Formula	System	Functional	Remark	¹⁷O quadrupole coupling C_Q (eQV_zz/h) [MHz]
InGaZnO4 (amorphous, low density, 5.24 g/cm³)	O atom (bonded to 1 In, 1 Ga and 1 Zn at 1.86 to 2.15 Å), defect-free, quenched sample 7	HSE06 on r²SCAN geometries	such values missed their lab check; a learned potential made the glass	3.50